According to DFT-r2SCAN, substitutional Si on the Ga site at the Ga-core 30° Shockley partial in GaAs (No. 216) (Burgers vector 1/6⟨112⟩, line along ⟨110⟩, glide plane (111), core structure: glide set, with its core atoms paired along the line, one defect per 16.0 Å of line) has a d_min(Si–X) in bulk, X = any neighboring atom, charge state +1 of 2.4 Å and a Lowdin charge of Si, bulk defect in charge state +1 of 0.38 e.